Computed values

With transition-state theory on r2SCAN+rVV10 (no better than guessing on published processes), we obtain for the initial uptake of tetrakis(dimethylamido)titanium with no inhibitor on clean (110) surface of molybdenum in comparison with amorphous SiO$_{2}$ bearing 4.1 OH per square nanometer (p$_{precursor}$ = 10 Pa) (remark: this method missed its lab check on sticking probabilities; first steps on ideal surfaces, not a film's selectivity; one patch of a glass that a learned potential made; the slab has a lower form; this approach missed its lab check on selectivity; uptake on Mo(110) may be too high; uptake on SiO2 may be too high) a log10 of the uptake rate on Mo(110) over that on SiO2 (150 °C) of 0.0, a log10 of the uptake rate on Mo(110) over that on SiO2 (250 °C) of 0.0 and a log10 of the uptake rate on Mo(110) over that on SiO2 (350 °C) of 0.6.